Task: estimate the DFT-r2SCAN result for Co2Ru5 (Cmc2_1).
Answer: crystal density 11.54 g/cm3, energy relative to competing phases 35 meV per atom, E_coh per atom 5.81 eV/atom and density of states at the Fermi energy 0.83 per eV per atom